monoclinic hafnium dioxide, Na_Hf defect, charge -2, spin 1/2, about C1 symmetry, nucleus: Na with 7 O at 2.20 to 2.45 Å, part of the defect, 2.36 Å from the atom with the most spin by HSE06 hybrid DFT (remark: this charge is never the stable one; the isotropic part lacks core polarization) → ²³Na isotropic hyperfine coupling constant 3.86 MHz, anisotropic HFCC b for Na-23 (A_parallel = a + 2b) 3.41 MHz
gallium(III) nitride, Na_Ga defect, charge -1, spin 1/2, about Cs symmetry, nucleus: Na with 4 N at 2.19 to 2.26 Å, part of the defect, 2.26 Å from the atom with the most spin by HSE06 hybrid DFT (remark: the isotropic part lacks core polarization) → ²³Na isotropic hyperfine coupling constant -7.92 MHz, anisotropic HFCC b for Na-23 (A_parallel = a + 2b) 10.7 MHz